{"compound": "Ge(100)-(2×1) with one Cl on each dimer atom and adsorbed O3", "system": "coverage 0.78 per nm², reacted: split into 3 × O (on Ge), 2 O-O bonds opened", "method": "HSE06-D3//r2SCAN+rVV10", "remark": "not checked against measurements; other products may be lower", "reactive adsorption energy E_ads vs. gas-phase adsorbate (more negative = stronger binding) [eV]": -8.30}